Simulation summary

* Bi3SbSe6 in P21/m, Se vacancy, site 2e at 0.03 0.25 0.89: hybrid DFT (HSE06) (remark: further charges may be stable) transition level ε(2+/0) measured from the VBM 0.92 eV, transition level ε(2+/0) measured down from the CBM 0.23 eV
* monoclinic LaSbS2Br2 in P21/c, no. 14, Sb on the La site, 4e (0.38, 0.62, 0.26): hybrid DFT (HSE06) (remark: further charges may be stable) transition level ε(0/-) measured from the VBM 2.20 eV, transition level ε(0/-) measured down from the CBM 0.79 eV, transition level ε(-/2-) measured from the VBM 2.71 eV, transition level ε(-/2-) measured down from the CBM 0.28 eV
* rhombohedral KTlO2 in R-3m, no. 166, substitutional N on the O site: hybrid DFT (HSE06) transition level ε(3+/2+) measured from the VBM 1.20 eV, transition level ε(3+/2+) measured down from the CBM 0.88 eV, transition level ε(0/-) measured from the VBM 1.49 eV, transition level ε(0/-) measured down from the CBM 0.59 eV
* tetragonal Ga2GeSe in I-42d, no. 122, Ge interstitial: r2SCAN with HSE06 band edges transition level ε(2+/+) measured from the VBM 0.62 eV, transition level ε(2+/+) measured down from the CBM 0.57 eV, transition level ε(+/0) measured from the VBM 0.72 eV, transition level ε(+/0) measured down from the CBM 0.48 eV, transition level ε(0/2-) measured from the VBM 0.91 eV, transition level ε(0/2-) measured down from the CBM 0.29 eV